Calculated properties

amorphous Si$_{3}$N$_{4}$ surface with 4.3 NH$_{2}$ nm⁻² and 4.3 NH nm⁻², reaction N-H* + HfCp(NMe2)3 → N-Hf(C5H5)(NMe2)2* + HNMe2 (HfCp(NMe2)3 = (cyclopentadienyl)tris(dimethylamido)hafnium) at a full inhibitor layer of hexafluoroacetylacetone (enol) (bound by Hhfac + NH2* → C5HO2F6* + NH3; 1.7 per nm²), less one molecule per cell,, cell footprint 1.16 nm², gas pressure set to 10 Pa by transition-state theory on r²SCAN+rVV10 (remark: not checked against measurements; its edge-sharing tetrahedra may be unusually reactive; one patch of a glass that a learned potential made; the slab has a lower form; with estimated vibrations) → common logarithm of the net per-site reaction rate in s⁻¹ at 150 °C, competition from other reactions ignored 1.2, common logarithm of the net per-site reaction rate in s⁻¹ at 250 °C, competition from other reactions ignored 0.2, common logarithm of the net per-site reaction rate in s⁻¹ at 350 °C, competition from other reactions ignored -0.5
bare Cu(111), reaction [C6H6N]* + SiH2I2 → I* + [C6H6N]SiH2I at a full inhibitor layer of aniline (bound by aniline → C6H6N* + ½ H2; 5.4 per nm²), less one molecule per cell,, 1.48 nm² cell, gas at 10 Pa by transition-state theory on optB88-vdW//r²SCAN+rVV10 (remark: not checked against measurements; from a constrained structure, not a true saddle; the top may be a constrained point on the way into the layer; with estimated vibrations) → common logarithm of the net per-site reaction rate in s⁻¹ at 250 °C, competition from other reactions ignored -6.7, common logarithm of the net per-site reaction rate in s⁻¹ at 400 °C, competition from other reactions ignored -5.0, common logarithm of the net per-site reaction rate in s⁻¹ at 550 °C, competition from other reactions ignored -3.8
amorphous HfO$_{2}$ with 6.7 OH per 100 Å² of surface, reaction O-H* + Ru(EtCp)2 → O-Ru(EtCp)* + EtCpH (Ru(EtCp)2 = bis(ethylcyclopentadienyl)ruthenium) at a full inhibitor layer of acetylacetone (enol) (bound by Hacac + OH* → C5H7O2* + H2O; 3.3 per nm²), cell footprint 1.19 nm², gas pressure set to 10 Pa by transition-state theory on ωB97M-V//r²SCAN+rVV10 (remark: not checked against measurements; a higher saddle may lie on the way; a surface atom is drawn up, over an unknown barrier; an unconfirmed saddle; crowded by its periodic images; one patch of a glass that a learned potential made; with estimated vibrations) → common logarithm of the net per-site reaction rate in s⁻¹ at 150 °C, competition from other reactions ignored -51.2, common logarithm of the net per-site reaction rate in s⁻¹ at 250 °C, competition from other reactions ignored -41.7, common logarithm of the net per-site reaction rate in s⁻¹ at 350 °C, competition from other reactions ignored -35.3
amorphous Ta$_{2}$O$_{5}$ with 4.7 OH per 100 Å² of surface, reaction O-[C3H9Si]* + MoO2Cl2 → O-MoOCl2(O[C3H9Si])* at a full inhibitor layer of (dimethylamino)trimethylsilane (bound by SiMe3(NMe2) + H* → SiC3H9* + C2H7N; 3.9 per nm²), less one molecule per cell,, cell footprint 1.27 nm², gas pressure set to 10 Pa by transition-state theory on optB88-vdW//r²SCAN+rVV10 (remark: not checked against measurements; one patch of a glass that a learned potential made; the product can fall back, so it assumes a further step that takes 1 s; the slab has a lower form; with estimated vibrations) → common logarithm of the net per-site reaction rate in s⁻¹ at 250 °C, competition from other reactions ignored -11.0, common logarithm of the net per-site reaction rate in s⁻¹ at 400 °C, competition from other reactions ignored -10.0, common logarithm of the net per-site reaction rate in s⁻¹ at 550 °C, competition from other reactions ignored -10.6
bare TiSi$_{2}$ (C54) (001), reaction MoCl5 → MoCl4* + Cl* at a full inhibitor layer of (dimethylamino)trimethylsilane (bound by SiMe3(NMe2) → SiC3H9* + C2H6N*; 1.3 per nm²), cell footprint 1.57 nm², gas pressure set to 10 Pa by transition-state theory on optB88-vdW//r²SCAN+rVV10 (remark: not checked against measurements; from a constrained structure, not a true saddle; other bonds change too; the product can fall back, so it assumes a further step that takes 1 s; the slab has a lower form; with estimated vibrations) → common logarithm of the net per-site reaction rate in s⁻¹ at 250 °C, competition from other reactions ignored -1.6, common logarithm of the net per-site reaction rate in s⁻¹ at 400 °C, competition from other reactions ignored -0.9, common logarithm of the net per-site reaction rate in s⁻¹ at 550 °C, competition from other reactions ignored -0.3
amorphous SiO$_{2}$ with 4.1 OH per 100 Å² of surface, reaction imidazole → N2C3H3* + H* (by N-H scission, opening one of the surface's Si-O bonds), cell footprint 1.45 nm², gas pressure set to 10 Pa by transition-state theory on rev-vdW-DF2//r²SCAN+rVV10 (remark: this method missed its lab check on sticking probabilities; one patch of a glass that a learned potential made; the product can fall back, so it assumes a further step that takes 1 s; the slab has a lower form; with estimated vibrations) → common logarithm of the net per-site reaction rate in s⁻¹ at 150 °C, competition from other reactions ignored -15.5, common logarithm of the net per-site reaction rate in s⁻¹ at 250 °C, competition from other reactions ignored -13.8, common logarithm of the net per-site reaction rate in s⁻¹ at 350 °C, competition from other reactions ignored -13.9, common logarithm of the net per-site reaction rate in s⁻¹ at 450 °C, competition from other reactions ignored -14.0
amorphous Al$_{2}$O$_{3}$ with 7.2 OH per 100 Å² of surface, reaction MoCl5 → MoCl4* + Cl* at a full inhibitor layer of trichloro(propyl)silane (bound by Si(nPr)Cl3 + H* → SiC3H7Cl2* + HCl; 2.7 per nm²), cell footprint 1.11 nm², gas pressure set to 10 Pa by transition-state theory on rev-vdW-DF2//r²SCAN+rVV10 (remark: not checked against measurements; from a constrained structure, not a true saddle; in the adsorbed product the ligand only bridges to the surface; one patch of a glass that a learned potential made; the product can fall back, so it assumes a further step that takes 1 s; the slab has a lower form; with estimated vibrations) → common logarithm of the net per-site reaction rate in s⁻¹ at 250 °C, competition from other reactions ignored -19.6, common logarithm of the net per-site reaction rate in s⁻¹ at 400 °C, competition from other reactions ignored -18.3, common logarithm of the net per-site reaction rate in s⁻¹ at 550 °C, competition from other reactions ignored -17.5
Ru(0001) (clean surface), reaction TaCl5 → TaCl4* + Cl* at a full inhibitor layer of aniline (bound by aniline → C6H6N* + ½ H2; 1.9 per nm²), cell footprint 1.57 nm², gas pressure set to 10 Pa by transition-state theory on r²SCAN+rVV10 (remark: not checked against measurements; a higher saddle may lie on the way; the inhibitors move aside, over an unknown barrier; the product can fall back, so it assumes a further step that takes 1 s; with estimated vibrations) → common logarithm of the net per-site reaction rate in s⁻¹ at 250 °C, competition from other reactions ignored 2.1, common logarithm of the net per-site reaction rate in s⁻¹ at 400 °C, competition from other reactions ignored 1.8, common logarithm of the net per-site reaction rate in s⁻¹ at 550 °C, competition from other reactions ignored 1.5
TiN(111) surface with a full O monolayer at bulk-continuation N sites, one in three O present as O-H, reaction O-[C5H13O2Si]* + HfCl4 → O-HfCl3* + [C5H13O2Si]Cl at a full inhibitor layer of trimethoxy(propyl)silane (bound by Si(nPr)(OMe)3 + H* → SiC5H13O2* + CH4O; 1.8 per nm²), cell footprint 1.62 nm², gas pressure set to 10 Pa by transition-state theory on optB88-vdW//r²SCAN+rVV10 (remark: not checked against measurements; from a constrained structure, not a true saddle; the final products' energy is unknown; with estimated vibrations) → common logarithm of the net per-site reaction rate in s⁻¹ at 150 °C, competition from other reactions ignored -42.0, common logarithm of the net per-site reaction rate in s⁻¹ at 250 °C, competition from other reactions ignored -34.3, common logarithm of the net per-site reaction rate in s⁻¹ at 350 °C, competition from other reactions ignored -29.0
Co(0001) (clean surface), reaction Hf(NMe2)4 → C8H23HfN4* + H* (by C-H scission; Hf(NMe2)4 = tetrakis(dimethylamido)hafnium) at a full inhibitor layer of 3-hexyne (bound by hexyne → C6H9* + ½ H2; 3.4 per nm²), less one molecule per cell,, cell footprint 1.47 nm², gas pressure set to 10 Pa by transition-state theory on r²SCAN+rVV10 (remark: not checked against measurements; assumes that the H is carried off; with estimated vibrations) → common logarithm of the net per-site reaction rate in s⁻¹ at 150 °C, competition from other reactions ignored -8.1, common logarithm of the net per-site reaction rate in s⁻¹ at 250 °C, competition from other reactions ignored -7.6, common logarithm of the net per-site reaction rate in s⁻¹ at 350 °C, competition from other reactions ignored -7.2
Si(100)-2×1:H, with a single H on every dimer atom, reaction Si-H* + SiH3Cl → Si-Cl* + SiH4, cell footprint 1.18 nm², gas pressure set to 10 Pa by transition-state theory on optB88-vdW//r²SCAN+rVV10 (remark: r2SCAN+rVV10 missed its lab check on sticking probabilities) → common logarithm of the net per-site reaction rate in s⁻¹ at 150 °C, competition from other reactions ignored -14.5, common logarithm of the net per-site reaction rate in s⁻¹ at 250 °C, competition from other reactions ignored -11.4, common logarithm of the net per-site reaction rate in s⁻¹ at 350 °C, competition from other reactions ignored -9.3, common logarithm of the net per-site reaction rate in s⁻¹ at 450 °C, competition from other reactions ignored -7.7
amorphous MoO$_{3}$ surface bearing 4.1 OH groups per square nanometer, a model of the native oxide on Mo metal, reaction O-H* + Hf(NMe2)4 → O-Hf(NMe2)3* + HNMe2 (Hf(NMe2)4 = tetrakis(dimethylamido)hafnium) at a full inhibitor layer of aniline (bound by aniline + OH* → C6H6N* + H2O; 2.7 per nm²), less one molecule per cell,, cell footprint 1.46 nm², gas pressure set to 10 Pa by transition-state theory on rev-vdW-DF2//r²SCAN+rVV10 (remark: not checked against measurements; from a constrained structure, not a true saddle; one patch of a glass that a learned potential made; the true top may be higher; with estimated vibrations) → common logarithm of the net per-site reaction rate in s⁻¹ at 150 °C, competition from other reactions ignored 4.1, common logarithm of the net per-site reaction rate in s⁻¹ at 250 °C, competition from other reactions ignored 4.1, common logarithm of the net per-site reaction rate in s⁻¹ at 350 °C, competition from other reactions ignored 3.9
W(110) (clean surface), reaction Hf(OtBu)4 → Hf(OtBu)3* + OtBu* (Hf(OtBu)4 = tetrakis(tert-butoxo)hafnium), cell footprint 1.48 nm², gas pressure set to 10 Pa by transition-state theory on rev-vdW-DF2//r²SCAN+rVV10 (remark: this method missed its lab check on sticking probabilities; crowded by its periodic images; the product can fall back, so it assumes a further step that takes 1 s; with estimated vibrations) → common logarithm of the net per-site reaction rate in s⁻¹ at 150 °C, competition from other reactions ignored 3.5, common logarithm of the net per-site reaction rate in s⁻¹ at 250 °C, competition from other reactions ignored 2.7, common logarithm of the net per-site reaction rate in s⁻¹ at 350 °C, competition from other reactions ignored 2.1, common logarithm of the net per-site reaction rate in s⁻¹ at 450 °C, competition from other reactions ignored 0.5
bare Mo(110), reaction [C4H9S]* + MoO2(acac)2 → acac* + [C4H9S]MoO2(acac) (MoO2(acac)2 = bis(acetylacetonato)dioxomolybdenum) at a full inhibitor layer of butanethiol (bound by BuSH → C4H9S* + ½ H2; 5.9 per nm²), 1.54 nm² cell, gas at 10 Pa by transition-state theory on rev-vdW-DF2//r²SCAN+rVV10 (remark: not checked against measurements; a structure isn't fully relaxed; from a constrained structure, not a true saddle; its electronic state is in doubt; the final products' energy is unknown; with estimated vibrations) → common logarithm of the net per-site reaction rate in s⁻¹ at 150 °C, competition from other reactions ignored -81.7, common logarithm of the net per-site reaction rate in s⁻¹ at 250 °C, competition from other reactions ignored -67.1, common logarithm of the net per-site reaction rate in s⁻¹ at 350 °C, competition from other reactions ignored -57.1
amorphous TiO$_{2}$ with 4.1 OH per 100 Å² of surface, reaction O-H* + MoO2Cl2 → O-MoO2Cl* + HCl at a full inhibitor layer of butylphosphonic acid (bound by BuPO3H2 + OH* → PC4H10O3* + H2O; 3.4 per nm²), less one molecule per cell,, cell footprint 1.46 nm², gas pressure set to 10 Pa by transition-state theory on optB88-vdW//r²SCAN+rVV10 (remark: not checked against measurements; a lower path may exist; an unconfirmed saddle; one patch of a glass that a learned potential made; the reference layer relaxed to a lower form; the separated products may be too high; with estimated vibrations) → common logarithm of the net per-site reaction rate in s⁻¹ at 250 °C, competition from other reactions ignored -7.1, common logarithm of the net per-site reaction rate in s⁻¹ at 400 °C, competition from other reactions ignored -5.1, common logarithm of the net per-site reaction rate in s⁻¹ at 550 °C, competition from other reactions ignored -3.8
amorphous Si$_{2}$N$_{2}$O surface model with NH$_{2}$, OH and NH groups at respective areal densities of 1.7, 3.4 and 3.4 nm⁻², reaction N-H* + GeCl4 → N-GeCl3* + HCl, cell footprint 1.18 nm², gas pressure set to 10 Pa by transition-state theory on optB88-vdW//r²SCAN+rVV10 (remark: r2SCAN+rVV10 missed its lab check on sticking probabilities; includes a surface proton's move; its edge-sharing tetrahedra may be unusually reactive; one patch of a glass that a learned potential made; the slab has a lower form) → common logarithm of the net per-site reaction rate in s⁻¹ at 150 °C, competition from other reactions ignored -0.4, common logarithm of the net per-site reaction rate in s⁻¹ at 250 °C, competition from other reactions ignored -0.5, common logarithm of the net per-site reaction rate in s⁻¹ at 350 °C, competition from other reactions ignored -0.6, common logarithm of the net per-site reaction rate in s⁻¹ at 450 °C, competition from other reactions ignored -0.6
hydroxylated m-ZrO$_{2}$(-111), bridging OH coverage 4.5 nm⁻², reaction O-[C4H12NSi]* + Hf(NMe2)4 → O-Hf(NMe2)3* + [C4H12NSi]NMe2* (Hf(NMe2)4 = tetrakis(dimethylamido)hafnium) at a full inhibitor layer of bis(dimethylamino)dimethylsilane (bound by SiMe2(NMe2)2 + H* → SiC4H12N* + C2H7N; 2.3 per nm²), less one molecule per cell,, cell footprint 1.33 nm², gas pressure set to 10 Pa by transition-state theory on HSE06-D3(BJ)//r²SCAN+rVV10 (remark: not checked against measurements; an unconfirmed saddle; the product can fall back, so it assumes a further step that takes 1 s; with estimated vibrations) → common logarithm of the net per-site reaction rate in s⁻¹ at 150 °C, competition from other reactions ignored -33.9, common logarithm of the net per-site reaction rate in s⁻¹ at 250 °C, competition from other reactions ignored -26.6, common logarithm of the net per-site reaction rate in s⁻¹ at 350 °C, competition from other reactions ignored -24.6
Cu$_{2}$O(100) with 5.6 bridging OH/nm² (model of native copper oxide), reaction O-H* + MoCp2H2 → O-MoH2(C5H5)* + CpH (with that O pulled off the surface; MoCp2H2 = bis(cyclopentadienyl)dihydridomolybdenum), cell footprint 1.43 nm², gas pressure set to 10 Pa by transition-state theory on optB88-vdW//r²SCAN+rVV10 (remark: r2SCAN+rVV10 missed its lab check on sticking probabilities; other bonds change too; with estimated vibrations) → common logarithm of the net per-site reaction rate in s⁻¹ at 150 °C, competition from other reactions ignored -11.2, common logarithm of the net per-site reaction rate in s⁻¹ at 250 °C, competition from other reactions ignored -9.3, common logarithm of the net per-site reaction rate in s⁻¹ at 350 °C, competition from other reactions ignored -8.0, common logarithm of the net per-site reaction rate in s⁻¹ at 450 °C, competition from other reactions ignored -7.0
Pt(111) (clean surface), reaction Ru(tmm)(CO)3 → C7H5O3Ru* + H* (by C-H scission; Ru(tmm)(CO)3 = tricarbonyl(trimethylenemethane)ruthenium), cell footprint 1.07 nm², gas pressure set to 10 Pa by transition-state theory on optB88-vdW//r²SCAN+rVV10 (remark: r2SCAN+rVV10 missed its lab check on sticking probabilities; assumes that the H is carried off; its electronic state is in doubt; the adsorbed molecule has a nearly broken bond; with estimated vibrations) → common logarithm of the net per-site reaction rate in s⁻¹ at 150 °C, competition from other reactions ignored 0.6, common logarithm of the net per-site reaction rate in s⁻¹ at 250 °C, competition from other reactions ignored 3.1, common logarithm of the net per-site reaction rate in s⁻¹ at 350 °C, competition from other reactions ignored 4.0, common logarithm of the net per-site reaction rate in s⁻¹ at 450 °C, competition from other reactions ignored 4.1